Formula; Space group; Case; Theory; Remark; E_surf [J/m²]
Zr3Se4 (110) surface; C2/m, #12; 10.4 Å thin film; HSE06 hybrid DFT; doubtful: it includes the strain energy of another functional's geometry; 0.73
TaPdZn2; P4/mmm; (110) surface, 4.1 Å film; SevenNet-0 (machine-learned potential); -; 1.58